crystal; symmetry; theory; remark; formation energy per atom [eV atom⁻¹]
VMoP2; No. 164; DFT-r2SCAN; -; -0.79
CdZn3Te4; P-43m; mBEEF; -; -0.52
ZrNbCGa; No. 164; DFT-PBEsol; -; -0.70
Mo6N; No. 162; optB88-vdW; -; -0.01
Fe4CoNiB4; C2/m; DFT-r2SCAN; -; -0.18
In2AlGa3As6; No. 1; MACE-MPA-0 (machine-learned potential); -; -0.32
SrCa2Si; No. 123; PET-OMat-S (machine-learned potential); -; -0.13
Mg4NiTl; No. 97; DFT (LDA); doubtful: it includes the strain energy of another functional's geometry; -0.05